Simulation summary

formula, space group, method, result
Sc2Ti2O7, C2/m, r²SCAN, computed band gap 2.46 eV
TiZr2N3, Immm, r²SCAN+rVV10, density 6.72 g/cm³; energy above competing phases 65 meV/atom; cohesive energy 7.16 eV/atom; states at Fermi level 0.37 per eV per atom